formula	space group	case	method	remark	result	observed
HgIn2O4	Fd-3m	-	HSEsol	-	theoretical smallest direct gap 1.601 eV	-
HgZn₄S₄Te	Imm2	-	r2SCAN meta-GGA	-	volume 22.3 Å³ per atom	-
TiMn₂In	P4/mmm	-	MACE-MPA-0 (machine-learned potential)	without LO-TO splitting	highest zone-center phonon 230 cm⁻¹	-
Zn₃Hg₃S₄Te₂	P3m1	-	MACE-MPA-0 (machine-learned potential)	-	lowest optical phonon at the zone centre (negative if imaginary) 13.16 cm⁻¹	-
GdAgOTe	P4/nmm	-	r2SCAN meta-GGA	-	lowest optical phonon at the zone centre (negative if imaginary) 39.89 cm⁻¹	-
CoAg₇	I4/mmm	-	vdW-DF2	-	density of states within about 0.4 eV of the Fermi level 0.480 states/eV per atom; largest spin moment on one atom 1.604 μB	-
Ca3CoO	Pm-3m	spins 120° spiral	DFT (PBEsol)	-	theoretical band gap 0.00 eV	-
chalcopyrite MgSnSb₂	-	-	HSE06 hybrid DFT	-	theoretical band gap 0.99 eV	-
Ti₃VSe₈	P3̄m1	-	BEEF-vdW	doubtful: it includes the strain energy of another functional's geometry	formation energy -0.97 eV per atom	-
Fe₃Sn₂	R3̄m	uniaxial [0001] strain of +2%	DFT (PBEsol)	-	density of states within about 0.2 eV of the Fermi level 0.537 states/eV per atom; spin polarisation near the Fermi level 10.28 %; largest spin moment on one atom 2.072 μB; energy relative to the unstrained cell 2.990 meV/atom; uniaxial stress, positive in tension 3.355 GPa	unstrained Fe3Sn2 (rhombohedral, R-3m): ordered moment = 2.02 μB (for Fe, 4.2 K)
H4SnNCl3	R3	-	PBEsol+D3(BJ)	doubtful: it relaxed to a cell whose proportions differ from the given one's by over 8%	hole mass (harmonic mean over directions) 0.269 m_e	-
RbCoBiCl₆	P312	ferromagnetic (101̄1) sheets with alternating magnetization	r2SCAN meta-GGA	-	largest spin moment on one atom 2.643 μB; energy relative to the ferromagnetic start -415.9 meV per Co atom	-
La₂WO₆	Pmn2₁	-1.5% isotropic strain within the (001) plane	r2SCAN meta-GGA	-	static dielectric constant 21.3	-
Ca₂CdO₃	P3̄m1	same cell size and shape as Ca₂MgO₃	r2SCAN meta-GGA	-	bulk modulus 194 GPa	-
LaCu₂BiO₂Se₂	Cmm2	-	SevenNet-0 (machine-learned potential)	-	shear modulus (Hill average) 25.21 GPa; Young's modulus (Hill average) 67.71 GPa; Poisson's ratio (Hill average) 0.343; longitudinal speed of sound in a polycrystal 3.715 km/s; transverse speed of sound in a polycrystal 1.815 km/s; elastic Debye temperature 231.5 K	-
TlPrS₂	R3̄m	-	DFT (PBEsol)	doubtful: the run may have ended in a false, metastable or unconverged electronic or spin state	density of states within about 0.2 eV of the Fermi level 1.999 states/eV per atom; mean Fermi velocity 0.478 10⁵ m/s	-